Computed values

a collision-limit estimate on r2SCAN-D4//PBE0-D3(BJ) predicts that the gas-phase reaction SnH2Br2 → SnH2Br + Br (remark: not checked against measurements) has a log10 of an upper bound on the high-pressure rate constant in s⁻¹ at 200 °C of -18.3, a log10 of an upper bound on the high-pressure rate constant in s⁻¹ at 300 °C of -12.1 and a log10 of an upper bound on the high-pressure rate constant in s⁻¹ at 400 °C of -7.8.
a collision-limit estimate on CCSD(T)//PBE0-D3(BJ) gives the gas-phase reaction YCl3(NHMe2) → YCl3 + HNMe2 (remark: not checked against measurements) a log10 of an upper bound on the high-pressure rate constant in s⁻¹ at 200 °C of -0.4, a log10 of an upper bound on the high-pressure rate constant in s⁻¹ at 300 °C of 2.8 and a log10 of an upper bound on the high-pressure rate constant in s⁻¹ at 400 °C of 5.1.
a collision-limit estimate on r2SCAN-D4//PBE0-D3(BJ) gives the gas-phase reaction Ti(SH)4 → Ti(SH)3 + SH (remark: not checked against measurements) a log10 of an upper bound on the high-pressure rate constant in s⁻¹ at 200 °C of -16.1, a log10 of an upper bound on the high-pressure rate constant in s⁻¹ at 300 °C of -10.1 and a log10 of an upper bound on the high-pressure rate constant in s⁻¹ at 400 °C of -5.8.
a collision-limit estimate on ωB97M-V//PBE0-D3(BJ) gives the gas-phase reaction V(iBu)Cl3 → VCl3 + iBu (remark: not checked against measurements; unsure, as CCSD(T) disagrees) a log10 of an upper bound on the high-pressure rate constant in s⁻¹ at 200 °C of 2.1, a log10 of an upper bound on the high-pressure rate constant in s⁻¹ at 300 °C of 5.3 and a log10 of an upper bound on the high-pressure rate constant in s⁻¹ at 400 °C of 7.5.
a collision-limit estimate on ωB97M(2)//PBE0-D3(BJ) gives the gas-phase reaction LaCl3(NCMe) → LaCl3 + MeCN (NCMe: acetonitrile) (remark: not checked against measurements) a log10 of an upper bound on the high-pressure rate constant in s⁻¹ at 200 °C of 4.6, a log10 of an upper bound on the high-pressure rate constant in s⁻¹ at 300 °C of 6.7 and a log10 of an upper bound on the high-pressure rate constant in s⁻¹ at 400 °C of 8.2.
a collision-limit estimate on CCSD(T)//PBE0-D3(BJ) gives the gas-phase reaction Zn(acac)2(NHMe2) → Zn(acac)2 + HNMe2 (acac: acetylacetonato) (remark: not checked against measurements) a log10 of an upper bound on the high-pressure rate constant in s⁻¹ at 200 °C of 10.9, a log10 of an upper bound on the high-pressure rate constant in s⁻¹ at 300 °C of 12.1 and a log10 of an upper bound on the high-pressure rate constant in s⁻¹ at 400 °C of 12.9.
a collision-limit estimate on ωB97M(2)//PBE0-D3(BJ) predicts that the gas-phase reaction GeH2(thf) → GeH2 + THF (thf: tetrahydrofuran) (remark: not checked against measurements) has a log10 of an upper bound on the high-pressure rate constant in s⁻¹ at 200 °C of 8.2, a log10 of an upper bound on the high-pressure rate constant in s⁻¹ at 300 °C of 9.7 and a log10 of an upper bound on the high-pressure rate constant in s⁻¹ at 400 °C of 10.7.
a collision-limit estimate on r2SCAN-D4//PBE0-D3(BJ) gives the gas-phase reaction La(NHMe)3 → La(NHMe)2 + NHMe (remark: not checked against measurements) a log10 of an upper bound on the high-pressure rate constant in s⁻¹ at 200 °C of -18.1, a log10 of an upper bound on the high-pressure rate constant in s⁻¹ at 300 °C of -11.5 and a log10 of an upper bound on the high-pressure rate constant in s⁻¹ at 400 °C of -6.9.
a collision-limit estimate on ωB97M-V//PBE0-D3(BJ) gives the gas-phase reaction Zr(SiCl3)(NMe2)3 → Zr(NMe2)3 + SiCl3 (remark: not checked against measurements) a log10 of an upper bound on the high-pressure rate constant in s⁻¹ at 200 °C of -16.7, a log10 of an upper bound on the high-pressure rate constant in s⁻¹ at 300 °C of -10.3 and a log10 of an upper bound on the high-pressure rate constant in s⁻¹ at 400 °C of -5.8.
a collision-limit estimate on r2SCAN-D4//PBE0-D3(BJ) predicts that the gas-phase reaction Ni(allyl)(hfac) → Ni(hfac) + allyl (hfac: hexafluoroacetylacetonato) (remark: not checked against measurements) has a log10 of an upper bound on the high-pressure rate constant in s⁻¹ at 200 °C of -10.5, a log10 of an upper bound on the high-pressure rate constant in s⁻¹ at 300 °C of -5.1 and a log10 of an upper bound on the high-pressure rate constant in s⁻¹ at 400 °C of -1.4.
a collision-limit estimate on CCSD(T)//PBE0-D3(BJ) gives the gas-phase reaction AuCl(C2H4) → AuCl + C2H4 (remark: not checked against measurements) a log10 of an upper bound on the high-pressure rate constant in s⁻¹ at 200 °C of -4.0, a log10 of an upper bound on the high-pressure rate constant in s⁻¹ at 300 °C of -0.3 and a log10 of an upper bound on the high-pressure rate constant in s⁻¹ at 400 °C of 2.4.
a collision-limit estimate on r2SCAN-D4//PBE0-D3(BJ) gives the gas-phase reaction SnCl2(NMe2)2 → SnCl2(NMe2) + NMe2 (remark: not checked against measurements) a log10 of an upper bound on the high-pressure rate constant in s⁻¹ at 200 °C of 1.8, a log10 of an upper bound on the high-pressure rate constant in s⁻¹ at 300 °C of 5.1 and a log10 of an upper bound on the high-pressure rate constant in s⁻¹ at 400 °C of 7.4.
a collision-limit estimate on CCSD(T)//PBE0-D3(BJ) predicts that the gas-phase reaction GeH2(py) → GeH2 + pyridine (py: pyridine) (remark: not checked against measurements) has a log10 of an upper bound on the high-pressure rate constant in s⁻¹ at 200 °C of 5.5, a log10 of an upper bound on the high-pressure rate constant in s⁻¹ at 300 °C of 7.5 and a log10 of an upper bound on the high-pressure rate constant in s⁻¹ at 400 °C of 8.9.
a collision-limit estimate on PBE0-D3(BJ) predicts that the gas-phase reaction Ni(CO)3(SMe2) → Ni(CO)2(SMe2) + CO (remark: not checked against measurements) has a log10 of an upper bound on the high-pressure rate constant in s⁻¹ at 200 °C of 5.7, a log10 of an upper bound on the high-pressure rate constant in s⁻¹ at 300 °C of 7.8 and a log10 of an upper bound on the high-pressure rate constant in s⁻¹ at 400 °C of 9.3.
a collision-limit estimate on CCSD(T)//PBE0-D3(BJ) gives the gas-phase reaction TiPh(OMe)3 → Ti(OMe)3 + Ph (remark: not checked against measurements) a log10 of an upper bound on the high-pressure rate constant in s⁻¹ at 200 °C of -11.5, a log10 of an upper bound on the high-pressure rate constant in s⁻¹ at 300 °C of -5.9 and a log10 of an upper bound on the high-pressure rate constant in s⁻¹ at 400 °C of -2.0.
a collision-limit estimate on PBE0-D3(BJ) predicts that the gas-phase reaction SiH3(NHiPr) → SiH3 + NHiPr (remark: not checked against measurements) has a log10 of an upper bound on the high-pressure rate constant in s⁻¹ at 200 °C of -23.6, a log10 of an upper bound on the high-pressure rate constant in s⁻¹ at 300 °C of -16.2 and a log10 of an upper bound on the high-pressure rate constant in s⁻¹ at 400 °C of -10.9.
a collision-limit estimate on PBE0-D3(BJ) gives the gas-phase reaction W(NEt2)5 → W(NEt2)4 + NEt2 (remark: not checked against measurements) a log10 of an upper bound on the high-pressure rate constant in s⁻¹ at 200 °C of 5.2, a log10 of an upper bound on the high-pressure rate constant in s⁻¹ at 300 °C of 8.0 and a log10 of an upper bound on the high-pressure rate constant in s⁻¹ at 400 °C of 9.9.
a collision-limit estimate on CCSD(T)//PBE0-D3(BJ) predicts that the gas-phase reaction ZrCl3(NEtMe) → ZrCl3 + NEtMe (remark: not checked against measurements) has a log10 of an upper bound on the high-pressure rate constant in s⁻¹ at 200 °C of -23.2, a log10 of an upper bound on the high-pressure rate constant in s⁻¹ at 300 °C of -15.8 and a log10 of an upper bound on the high-pressure rate constant in s⁻¹ at 400 °C of -10.6.
a collision-limit estimate on ωB97M(2)//PBE0-D3(BJ) predicts that the gas-phase reaction Co(MeCp)(CO)2 → Co(CO)2 + MeCp (remark: not checked against measurements; far from the other functionals) has a log10 of an upper bound on the high-pressure rate constant in s⁻¹ at 200 °C of -32.5, a log10 of an upper bound on the high-pressure rate constant in s⁻¹ at 300 °C of -23.3 and a log10 of an upper bound on the high-pressure rate constant in s⁻¹ at 400 °C of -16.9.
a collision-limit estimate on ωB97M(2)//PBE0-D3(BJ) predicts that the gas-phase reaction [AlCl2(OH)]2 → 2 AlCl2(OH) (remark: not checked against measurements) has a log10 of an upper bound on the high-pressure rate constant in s⁻¹ at 200 °C of -8.5, a log10 of an upper bound on the high-pressure rate constant in s⁻¹ at 300 °C of -3.5 and a log10 of an upper bound on the high-pressure rate constant in s⁻¹ at 400 °C of 0.0.
a collision-limit estimate on ωB97M(2)//PBE0-D3(BJ) gives the gas-phase reaction Ti(OH)3 → Ti(OH)2 + OH (remark: not checked against measurements) a log10 of an upper bound on the high-pressure rate constant in s⁻¹ at 200 °C of -37.7, a log10 of an upper bound on the high-pressure rate constant in s⁻¹ at 300 °C of -28.2 and a log10 of an upper bound on the high-pressure rate constant in s⁻¹ at 400 °C of -21.6.
a collision-limit estimate on PBE0-D3(BJ) predicts that the gas-phase reaction [Mg(NEtMe)2]2 → 2 Mg(NEtMe)2 (remark: not checked against measurements) has a log10 of an upper bound on the high-pressure rate constant in s⁻¹ at 200 °C of -7.7, a log10 of an upper bound on the high-pressure rate constant in s⁻¹ at 300 °C of -2.8 and a log10 of an upper bound on the high-pressure rate constant in s⁻¹ at 400 °C of 0.6.
a collision-limit estimate on r2SCAN-D4//PBE0-D3(BJ) predicts that the gas-phase reaction TeCl2 → TeCl + Cl (remark: not checked against measurements; spin-orbit coupling is treated only roughly) has a log10 of an upper bound on the high-pressure rate constant in s⁻¹ at 200 °C of -11.9, a log10 of an upper bound on the high-pressure rate constant in s⁻¹ at 300 °C of -7.1 and a log10 of an upper bound on the high-pressure rate constant in s⁻¹ at 400 °C of -3.7.
a collision-limit estimate on ωB97M(2)//PBE0-D3(BJ) predicts that the gas-phase reaction Ru(CO)4(CNMe) → Ru(CO)3(CNMe) + CO (CNMe: methyl isocyanide) (remark: not checked against measurements) has a log10 of an upper bound on the high-pressure rate constant in s⁻¹ at 200 °C of 3.4, a log10 of an upper bound on the high-pressure rate constant in s⁻¹ at 300 °C of 6.0 and a log10 of an upper bound on the high-pressure rate constant in s⁻¹ at 400 °C of 7.8.